Cu4PbSrO4 (I-4m2, #119) by WC -> heat of formation -1.0 eV per atom